PET-MAD-S 1.6 (machine-learned potential) predicts that Al4 Cu3 Ir1 Ta4 in Amm2, #38 (under 10 GPa) has an average volume per atom of 14 Å³ per atom.

DFT-r2SCAN gives RuPt2AgCu4 in R-3m an average volume per atom of 14 Å³ per atom.

DFT-PBEsol predicts that Cd1 Cu2 Ge1 S2 Te2 in Ama2, #40 ((100) in-plane biaxial strain of +0.8%) has an average volume per atom of 24 Å³ per atom.

SOGGA gives Ag2 Al2 Cu1 in C2/m, #12 an average volume per atom of 15 Å³ per atom.